rock-salt magnesium oxide, Al–vacancy complex (Al_Mg–V_Mg), charge 0, spin 1/2, about Cs symmetry, nucleus: Mg with 6 O at 2.04 to 2.14 Å, 2.14 Å from the atom with the most spin, mean of 2 alike by DD-PBE0 on HSE06 geometries (remark: HSE06, which gave the structure, may spread the hole too far; its structure isn't quite that of the measured centre) => ²⁵Mg NQCC -3.70 MHz, net unpaired spin inside the atomic Voronoi polyhedron -0.005 electrons
sapphire (alumina), Mg–Mg complex (Mg_Al–Mg_Al), charge -1, spin 1/2, about C1 symmetry, nucleus: Mg with 6 O at 1.95 to 2.06 Å, part of the defect, 2.02 Å from the atom with the most spin by PBEsol on HSE06 geometries => ²⁵Mg NQCC 3.55 MHz, net unpaired spin inside the atomic Voronoi polyhedron -0.001 electrons